DFT results

| Crystal | Space group | System | Method | Remark | log10 of the vacancy concentration per host atom required to trap 50% of the He at 100 °C | log10 of the vacancy concentration per host atom required to trap 50% of the He at 400 °C | log10 of the vacancy concentration per host atom required to trap 50% of the He at 800 °C |
|---|---|---|---|---|---|---|---|
| TiSi2 | Fddd | He trapped at a vacancy of Si | RPBE on rescaled r2SCAN geometries | not checked against measurements | -35.3 | -19.6 | -12.3 |